Calculated properties

| formula | space group | system | theory | result |
|---|---|---|---|---|
| Ni4TiGeO8 | F-43m | (111)-plane biaxial strain: +0.75% | GGA-PBE | largest atomic spin magnetic moment 1.582 μ_B |
| Ca2TiSnO6 | P4/mmm | - | MACE-MPA-0 (machine-learned potential) | Voigt–Reuss–Hill shear modulus 92.15 GPa; Hill-averaged Young's modulus 234.0 GPa; elastic constant C11 291.1 GPa; elastic constant C12 125.6 GPa; elastic constant C13 95.55 GPa; elastic constant C33 306.7 GPa |
| Al2NP | Cm | - | PBEsol+D3 | calculated smallest direct gap 0.510 eV |
| YHg | Pm-3m | - | rSCAN | density of states within about 0.2 eV of the Fermi energy 0.805 states/eV per atom; average Fermi velocity 4.567 10⁵ m/s |